Calculated properties

formula  space group  case  expt.  functional  remark  result
CaCdO7V2  C2, monoclinic  -  -  DFT (PBEsol)  -  conduction-band effective mass 1.94 m_0
Hf2Co  I4/mcm  -  -  PET-OMat-S (machine-learned potential)  -  volume per atom 18 Å3/atom
Ba3O9Sc2Zr  P-3m1, trigonal  +3% biaxial strain parallel to (11-20)  -  r2SCAN meta-GGA  -  min. optical phonon freq. at Γ (imag. as negative) 71.81 cm^-1
Co2Ge2Lu  I4/mmm, tetragonal  uniaxial strain ∥ [001]: +1.5%  -  r2SCAN meta-GGA  -  min. optical phonon freq. at Γ (imag. as negative) 101.5 cm^-1
AuCa2P  R3m, rhombohedral  using the Ba2AuP cell parameters  -  optB88-vdW  -  calculated minimum direct band gap 1.266 eV
ordered Rb0.5K0.5LiSe  P4mm, tetragonal  -3% biaxial strain parallel to (110)  -  DFT (PBEsol)  without LO-TO splitting  highest optical phonon frequency at Γ 374 cm^-1
Be4HgS5  R3m  -  -  GW (G0W0@r2SCAN)  -  calculated minimum direct band gap 2.280 eV
Mo3SSe4Te  Cm, monoclinic  -  -  r2SCAN+rVV10  -  volume per atom 22 Å3/atom
CuAu2AsSe4  I-42m  -  -  MACE-MPA-0 (machine-learned potential)  -  elastic stiffness coefficient c44 7.33 GPa; Γ-point frequency of the computational cell's topmost phonon branch 180.7 cm^-1; Poisson's ratio (Voigt–Reuss–Hill average) 0.450; polycrystalline longitudinal sound velocity 2.883 km s⁻¹; vt (polycrystal) 0.872 km s⁻¹; θD from elastic constants 101.1 K
Pb5Si7  P3m1, trigonal  -  -  r2SCAN meta-GGA  -  ΔHf 0.4 eV/atom
S2Se4Sn2Zr  P3m1, trigonal  uniaxial strain ∥ [0001]: +2.4%  -  r2SCAN+D3(BJ)  -  strain energy 1.165 meV atom⁻¹; uniaxial stress (+ tensile, − compressive) 0.597 GPa
Ge2TaTi2Zr  P4mm, tetragonal  -  -  DFT (PBEsol)  -  basal-plane ρλ 11.09 10⁻¹⁶ Ω m²; c-axis resistivity scaling figure of merit (ρ0λ) 23.43 10⁻¹⁶ Ω m²; Poisson's ratio (Voigt–Reuss–Hill average) 0.298
CuNbRu  P6_3/mmc, hexagonal  -  -  HISS+SOC  -  calculated VBM–CBM gap 0.0 eV
BaMg2Pb3S6  C2/m, monoclinic  -  -  DFT (PBEsol)  -  conduction-band effective mass 0.27 m_0
O6P2Pd  Pmna, orthorhombic  uniaxial strain ∥ [100]: +1.5%  -  r2SCAN meta-GGA  -  strain energy 1.112 meV atom⁻¹; uniaxial stress (+ tensile, − compressive) 1.786 GPa
ordered Mg0.4Cd0.6S0.4Se0.6  R3m, rhombohedral  -  -  PET-OMAD-S (machine-learned potential)  -  min. optical phonon freq. at Γ (imag. as negative) 24.31 cm^-1
O4SnZr  P-42_1m, tetragonal  2/2 SL  -  PET-MAD-S 1.6 (machine-learned potential)  -  average lattice thermal conductivity at room temperature 22.47 W/(m K); lattice thermal conductivity perpendicular to the c axis at room temperature 20.66 W/(m K); κL,c(300 K) 26.08 W/(m K); directionally averaged lattice thermal conductivity at room temperature without isotope scattering 23.14 W/(m K)
BLi2N2Rb  I4/mmm, tetragonal  -  -  DFT (PBEsol)  -  θD from elastic constants 449.1 K
MgNY3  Pm-3m, cubic  +1.5% biaxial strain parallel to (001)  -  DFT (PBEsol)  -  volume per atom 23 Å3/atom
AgCu2InS4  I-42m, tetragonal  -  -  r2SCAN+D3(BJ)  doubtful: it includes the strain energy of another functional's geometry  ΔHf -0.4 eV/atom
GdIr2Ga2  I4/mmm  -  -  HSE06 hybrid DFT  -  min. optical phonon freq. at Γ (imag. as negative) 79.86 cm^-1
ordered Mg0.25Zn0.75Se  P-43m, cubic  -  -  DD-r2SCANH  -  calculated VBM–CBM gap 3.0 eV
Pb2GaNbO6  I4/m  -  -  r2SCAN meta-GGA  -  min. optical phonon freq. at Γ (imag. as negative) -45.84 cm^-1
Ge3PbS2Se4Sn2  Amm2, orthorhombic  -  -  r2SCAN meta-GGA  -  volume per atom 25 Å3/atom
Rh3AuZn2  P4/mmm  -  -  HSE06 hybrid DFT  -  density of states within about 0.4 eV of the Fermi energy 0.598 states/eV per atom
Hf2Ta3WC6  P-3m1  -  -  DFT (PBEsol)  -  ΔHf -0.7 eV/atom
cubic Na3Sb  Fm-3m  -  Na3Sb (P63/mmc): density = 2.69 g/cm³ (X-ray density)  HSE06 hybrid DFT  -  unit-cell edge length a 7.454 angstrom; theoretical density 3.059 g/cm3; average nearest-neighbor distance ⟨dNN⟩ 3.228 angstrom; shortest Sb–neighbor distance in the first coordination shell 3.228 angstrom; longest Sb bond length in the first coordination shell 3.228 angstrom
Cs2GeP2  Ibam  -3.6% biaxial strain in the (100) plane  -  HLE17  -  calculated VBM–CBM gap 1.6 eV
ordered Cd0.4Hg0.4Zn0.2S  R3m, rhombohedral  -  -  r2SCAN meta-GGA  -  conduction-band effective mass 0.09 m_0
ordered Cs0.5K0.5HI2  I422, tetragonal  -  -  DFT (PBEsol)  -  calculated minimum direct band gap 3.747 eV
CsLiMnTe2  I-4m2, tetragonal  -  -  DFT (PBEsol)  not the ground state  ΔHf -0.7 eV/atom
ordered AlP0.5As0.25Sb0.25  I-4, tetragonal  -  -  DFT-LDA  -  ΔHf -0.4 eV/atom